Task: estimate the r²SCAN result for SrCuGaGe2 in I-4m2.
Answer: shortest Ge–Ge bond length 2.52 Å, minimum Cu–Ge interatomic distance 2.56 Å, minimum Ga–Ge interatomic distance 2.56 Å and minimum Sr–Ge interatomic distance 3.34 Å